Computed values

RPBE predicts that Ca solute at the Σ9(114)[1-10] STGB in bcc Mo (one solute atom per 0.84 nm²) (remark: only its sign in r2SCAN was checked against measurements) has a Rice-Wang strengthening energy per solute atom (positive = strengthening, negative = embrittling), solute in its most stable site on either fracture surface of -1.80 eV.
r2SCAN predicts that substitutional N on the Si site at the Si core of a Lomer dislocation in SiC (F-43m) (Burgers vector 1/2⟨110⟩, line along ⟨110⟩, glide plane (001), core structure: 5/7 ring, one defect per 12.3 Å of line) (remark: the crystal between the cell's cores is strongly sheared) has a distance between nitrogen and its closest atom in the bulk, charge +1 of 1.68 Å and a Löwdin atomic charge on N in the bulk (q = +1) of 0.04 e.
rev-vdW-DF2//r2SCAN+rVV10 predicts that the reaction O-H* + AlMe3 → O-AlMe2* + CH4 (first ligand exchange) on OH/NH-terminated β-Si3N4(0001) (6.0 and 6.0 nm⁻², respectively) (1.50 nm² cell) (remark: not checked against measurements) has an adsorption energy prior to reaction (negative values indicate binding) of -1.02 eV, an overall reaction energy ΔE (isolated reactants → isolated products) of -1.93 eV, an overall reaction energy at the most favourable site found (isolated reactants → isolated products) of -2.01 eV, a reaction energy ΔEr before product desorption, referenced to the separated reactants of -2.16 eV and a desorption energy E_des of the gaseous product of 0.22 eV.
PBEsol predicts that Ni (Fm-3m) (in tension along [111], other stresses relaxed) (remark: past the first instability in PBEsol) has a ρv² of the slowest elastic wave at 15% elongation of -3.4 GPa, a ρv² of the slowest elastic wave at 17.5% elongation of -10.7 GPa and a ρv² of the slowest elastic wave at 20% elongation of -16.4 GPa.
HSE06 predicts that near-interfacial O_i defect in an a-HfO2/a-InGaZn4O7 stack (1.0 Å into the amorphous InGaZn4O7 from interface 2, bonded to 2 O at charge +2, bonded to 2 Hf + 1 Zn at charge -2) (remark: one site in one model; includes a wider rearrangement of the stack; the defect moves or rebonds away from this site; not converged with the cell's size; its depth differs with its charge; this method missed its lab check) has an effective correlation energy U_eff at charge state -1 of -1.12 eV.
B3LYP-D4/C-PCM with 12 explicit outer waters predicts that the neutral complex [Zr(C6H8N3O2)(OH)3(H2O)] in water (capped octahedral, singlet, ligand bound by 1 amine N, 1 carboxyl O and 1 ring N, protonated at ring N; ligand, in any protonation state: L-histidinate) has an average bond distance between Zr and the carboxyl O of the ligand of 2.255 Å, an avg. d(Zr–N_amine) of 2.368 Å, an average Zr–N bond distance to the ligand ring of 2.387 Å, a mean Zr–O(hydroxido) bond length of 2.057 Å, an average zirconium–water bond length of 2.362 Å and a count of donated hydrogen bonds to outer-sphere water of 6.
ωB97M-V/SMD//B3LYP-D4 gives the cleavage of the Si–Ge bond by HF in water for the Si(GeH3)(OH)F-GeH3 cluster model of SiGe (3 further explicit waters, etchant at 1 mol/L, associative path) (remark: this method missed its lab check; ωB97M-V's barriers for Ge and SiGe are far above those from measured etch rates) a contribution of the gas-phase electronic energy to Δ‡G at T = 25 °C of 94.5 kJ/mol, a continuum solvation component of the Gibbs free energy barrier at 25 °C of -86.8 kJ/mol, a ZPE correction to the activation free energy at 25 °C of 3.0 kJ/mol, a thermal enthalpy contribution to ΔG‡ at 25 °C of 2.3 kJ/mol and a −TΔ‡S (25 °C) of 44.0 kJ/mol.
optB86b-vdW on r2SCAN geometries gives Pt(B) in HfB2 (P6/mmm) (remark: not checked against measurements; may not be converged with the cell's size) a dissolution energy of Pt with elemental bulk Pt and B as reference states of 4.03 eV.
r2SCAN on HSE06 geometries gives the (Ga(Al) + V(Al)) complex in wurtzite AlN (charge 0, spin 3/2, about Cs symmetry, nucleus: N with 3 Al at 1.86 to 1.88 Å, with the most spin, mean of 2 alike) (remark: in a test radical the isotropic part was over 25% off the all-electron value) an a_iso(¹⁴N) of 16.5 MHz and a ¹⁴N anisotropic hyperfine constant b (A∥ = a + 2b) of 10.6 MHz.
r2SCAN-D4/SMD//B3LYP-D4 predicts that Si–O bond cleavage in SiF3-OPO(OH)2 (a cluster model of phosphosilicate glass) by H3PO4 in aqueous solution (3 further explicit waters, etchant at 1 mol/L, associative path) (remark: this method missed its lab check) has a Gibbs energy change ΔG for forming the prereaction complex from the separated reactants at 25 °C of -17.2 kJ/mol, a free energy of the Si–O bond-forming transition state TS1 relative to the isolated reactants at 25 °C of -9.9 kJ/mol, a G(adduct intermediate) − G(separated reactants) at 25 °C of -34.9 kJ/mol, a Gibbs free energy of TS2 (Si–O bond cleavage with 2 H transfers) relative to the separated reactants at 25 °C of -8.0 kJ/mol and a G_rel of the product complex (25 °C, reference: infinitely separated reactants) of -32.5 kJ/mol.
HSE06 on r2SCAN geometries gives a Ga atom (bonded to 4 O; 2.21 Å from the defect) at an O vacancy (charge 0; the missing O was bonded to 3 Ga; nearest metals Ga at 2.2 Å, Ga at 2.3 Å, Ga at 2.3 Å, Zn at 2.8 Å and Ga at 3.1 Å) in amorphous multicomponent oxide with In, Ga and Zn cations in a mole ratio of 1:4:1 (remark: such values missed their lab check; a learned potential made the glass; includes a lasting rearrangement of the glass) a ⁷¹Ga C_Q of 25.7 MHz.
r2SCAN predicts that Mn on Sn's site in rutile SnO2 (P42/mnm) (net spin 3 μB at charge 0 and 4 μB at charge -1) (remark: one charge would lose its carrier to a band) has a mass-weighted atomic displacement between the relaxed 0 and -1 charge states of 1.64 amu^½ Å and a maximum ionic displacement between the 0 and -1 charge states of 0.16 Å.
PBEsol on r2SCAN geometries predicts that interstitial Sn in NbB2 (P6/mmm) (remark: not checked against measurements; it pushes an atom of B off its site) has a solution energy of Sn relative to bulk Sn of 12.94 eV.
r2SCAN gives a Zn atom (neighbours O at 1.93, 2.02 and 2.06 Å; H at 1.63 Å; nearest metal Zn at 3.20 Å; 1.63 Å from the defect) at an O vacancy holding one H (charge -1; as H on metal; the missing O was bonded to 2 In and 2 Zn; nearest metals Zn at 1.7 Å, In at 1.9 Å, Zn at 2.2 Å, In at 2.4 Å and Zn at 3.3 Å) in amorphous multicomponent oxide with In, Ga and Zn cations in a mole ratio of 3:1:1 (remark: such values missed their lab check; a learned potential made the glass; it may ionize in a larger cell; metals trap two of the electrons, and in HSE06 such forms are almost never as stable as charge +1) a QCC C_Q for Zn-67 of -19.9 MHz and an EFG asymmetry parameter η of 0.38.
r2SCAN+rVV10 gives GeH4/hydroxylated bixbyite In2O3(111), bridging OH density 3.4 nm⁻² (coverage 0.56 per nm², intact) a minimum non-bonding separation of adsorbate H from surface In of 2.65 Å and a largest-magnitude change in Ge-H bond length on adsorption (signed) of 0.007 Å.
transition-state theory on rev-vdW-DF2//r2SCAN+rVV10 predicts that the reaction AlMe3 → AlMe2* + Me* (dissociative adsorption) on bare Ag(111) (1.15 nm² cell) (remark: r2SCAN+rVV10 missed its lab check on barriers) has a common logarithm of the barrier-crossing frequency per free site, in s⁻¹, from the gas at 1 Torr and 100 °C of -0.7, a common logarithm of the barrier-crossing frequency per free site, in s⁻¹, from the gas at 1 Torr and 200 °C of -0.3, a common logarithm of the barrier-crossing frequency per free site, in s⁻¹, from the gas at 1 Torr and 300 °C of 0.0, a common logarithm of the barrier-crossing frequency per free site, in s⁻¹, from the gas at 1 Torr and 400 °C of 0.2, a log10 of the rate coefficient in s⁻¹ for crossing the barrier out of the adsorbed state at 100 °C of 3.8 and a log10 of the rate coefficient in s⁻¹ for crossing the barrier out of the adsorbed state at 200 °C of 5.8.
rev-vdW-DF2//r2SCAN+rVV10 gives the etch step *Co + *F → CoF(g) (the Co is an adatom, and takes F from the terrace) on Co(0001) with a terrace F coverage of 1.2 nm⁻² (0.84 nm² cell) (remark: not checked against measurements) an energy barrier of 0.34 eV and an ETS − E_products(ads) of 0.33 eV.
PBEsol on r2SCAN geometries predicts that interstitial Re in IrSi (Pnma) (remark: not checked against measurements) has a solution energy of Re relative to bulk Re of 3.24 eV.
RPBE ΔSCF on r2SCAN+rVV10 geometries gives an O atom (bonded to S) of intact adsorbed SO2 on Ru(0001)-(2×2) with 0.25 ML of O in hcp sites (coverage 0.99 per nm²) a BE(O 1s) relative to the Fermi edge with single-line experimental calibration of 530.11 eV.
HSE06 on r2SCAN+rVV10 geometries gives HfO2 in the antipolar Pbca structure, dual-substituted on the cation sublattice with 6.25% Ca and 12.5% Ta (stress-free, one quasi-random Hf26Ta4Ca2O64 cell) (remark: not checked against measurements) a HOMO energy relative to the polar Pca2_1 phase, anion-aligned of 0.13 eV and a CBM position referenced to the CBM of the polar Pca21 phase, using anion alignment of -0.14 eV.
r2SCAN with HSE06 band edges gives Pd(Si) in ZrSiO4 (I4_1/amd) (remark: less sure for a partly filled d or f shell; the carriers may be the host's own; a charge may not be stable; the host's gap may be too narrow) a charge-state transition level (+2/+1) referenced to the VBM of 0.38 eV and a charge-state transition level (+2/+1) under the CBM of 6.07 eV.
r2SCAN ΔSCF on r2SCAN+rVV10 geometries predicts that a C atom (bonded to H and 2 C, and to 2 W of the surface) of intact adsorbed RuCp2 on clean W(110) (coverage 0.88 per nm²) (remark: not checked against measurements; partly dissociated, with a bond stretched by over 18%) has a vacuum-referenced C 1s binding-energy shift (work function of the adsorbate-free surface added) vs. C bonded to H, 2 C and Ru in gas-phase bis(cyclopentadienyl)ruthenium of -0.77 eV, an initial-state part of the C 1s shift (relative to C bonded to H, 2 C and Ru in gaseous RuCp2, after adding the adsorbate-free surface's work function) of 1.93 eV and a final-state (screening) part of the C 1s shift (relative to C bonded to H, 2 C and Ru in gaseous RuCp2, after adding the adsorbate-free surface's work function) of -2.70 eV.
LAK ΔSCF on r2SCAN geometries predicts that a hydroxyl's O at an O vacancy holding two H (charge +2) in amorphous In-Zn oxide (In:Zn = 2:1) (remark: a learned potential made the glass; without the cell's charged background, about 0.2 eV higher per unit of positive charge; some sites include a lasting rearrangement of the glass) has a mean O 1s core-level binding-energy shift over 8 sites (relative to the O mean in the defect-free film) of 1.68 eV, a lowest O 1s core-level shift among 8 sites, relative to the mean O 1s binding energy of the defect-free film of 1.29 eV and a ΔBE(O 1s) relative to the O mean in the defect-free film (max of 8 sites) of 2.24 eV.
LC-ωPBE + transition-state theory with a kT/h prefactor gives a regular Si-O bond near the interface of HfO2/nitrided SiO2 on Si(001) (1.4 Å into the amorphous SiO2 from interface 2, the first interface of SiO2 with HfO2, total charge 0, reaction: among the atoms of Si-O + a free H atom, a step that breaks Hf-O and Hf-O and forms Hf-O, Hf-O, Hf-O and O-H) (remark: one path at one site in one model; a more direct path may be much lower; the path may cross electronic states; may include a change elsewhere in the stack; not checked against measurements) a log10 kf (kf in s⁻¹, ZPE-corrected) at 125 °C of -5.9 and a log10 kf (kf in s⁻¹, ZPE-corrected) at 400 °C of 2.0.
DD-PBE0 predicts that one N atom replacing one O atom in amorphous Ga-Zn oxide (Ga:Zn atomic ratio 2:1) (remark: a learned potential made the glass; not checked against measurements, and a related check on crystals missed; a single hole may be bound too weakly) has a standard deviation of the effective electron-electron correlation energy U across sites of 0.52 eV.
r2SCAN gives an O atom (bonded to 1 In and 3 Zn; 3.73 Å from the defect) at interstitial H (charge +1; as a hydroxyl; nearest metals Ga at 2.2 Å, Zn at 2.4 Å, Zn at 2.4 Å, Zn at 2.5 Å and In at 2.7 Å) in InGaZnO4 (amorphous, quench rate = 3 K/ps) (remark: such values missed their lab check; a learned potential made the glass) a C_Q (e²qQ/h) of ¹⁷O of 2.43 MHz and an EFG asymmetry parameter η of 0.55.
r2SCAN ΔSCF gives a Ga atom (with a share of the trapped electrons; neighbours O at 1.89, 1.91 and 1.96 Å; nearest metal Ga at 2.49 Å; 2.65 Å from the defect) at interstitial H (charge -1; as a hydroxyl; nearest metals In at 2.3 Å, Ga at 2.5 Å, Ga at 2.6 Å, Ga at 2.7 Å and Zn at 3.0 Å) in amorphous In-Ga-Zn oxide (In:Ga:Zn = 2:3:1) (remark: not checked against measurements; a learned potential made the glass; metals trap two of the electrons, and in HSE06 such forms are almost never as stable as charge +1; includes a lasting rearrangement of the glass; without the cell's charged background, about 0.2 eV higher per unit of positive charge) a Ga 2p XPS binding energy shift vs. the mean over Ga atoms in the defect-free film of -0.39 eV.
DD-r2SCAN gives the (Y(Hf) + H(i)) complex in ferroelectric orthorhombic HfO2 (in its lowest form at each charge) (remark: the supercell may bias an open shell's anisotropy; not checked against measurements) a sensitivity of the defect formation energy to biaxial tensile strain in the (001) plane, charge state +1, electron chemical potential at the VBM of -158 meV/% and a ∂E_form/∂ε for [100] uniaxial loading with free lateral relaxation, tensile strain positive, charge +1, Fermi energy at the VBM of -39 meV/%.
r2SCAN+rVV10 predicts that a freestanding (001)-oriented antipolar Pbca ZrO2 thin film with a thickness of 6 cation layers (indexed on a 10.1 × 5.3 × 5.1 Å cell, bare, doped with 1 La for Zr and 1 interstitial H per 53 Å² cell, dopants in the middle layers) (remark: not checked against measurements; includes a rearrangement of a face) has an energy of solution of hexagonal La2O3 with uptake of H2O and formation of monoclinic ZrO2 of 0.316 eV per La and a magnitude of the doping-induced change in the vacuum-level step of 0.48 eV.
HSE06 on r2SCAN geometries predicts that an O atom (bonded to 4 Zn; 3.09 Å from the defect) at interstitial H (charge -1; as H on metal; nearest metals Zn at 1.6 Å, Ga at 2.6 Å, Zn at 2.7 Å, Zn at 3.0 Å and Ga at 3.0 Å) in Ga-Zn-O in the amorphous phase (Ga:Zn at. ratio 1:5) (remark: such values missed their lab check; a learned potential made the glass; usually not the lowest form at this charge; includes a lasting rearrangement of the glass; the sign means little, as η is near 1) has a C_Q (e²qQ/h) of ¹⁷O of 1.26 MHz.
RPBE on rescaled r2SCAN geometries predicts that Ar bound to the Si vacancy in CoSi2 (Fm-3m) (Ar next to 4 Co and 6 Si, including the vacancy's formation, Ar taken from Ar gas, removed Si referred to the pure element) (remark: not checked against measurements) has a solution energy without ZPE correction of 7.56 eV and a ΔE_sol (with r2SCAN ZPE correction) of 7.59 eV.
rev-vdW-DF2 predicts that CH3CH(CH3)OH(ad) → CH3CH(CH2)OH(ad) + H(ad) on EtCp/Rh(111) (EtCp precoverage 1.9 × 10¹⁴ cm⁻²) (1.57 nm² cell) (remark: this method missed its lab check on clean surfaces' barriers) has an activation energy from the adsorbed reactant of 0.78 eV.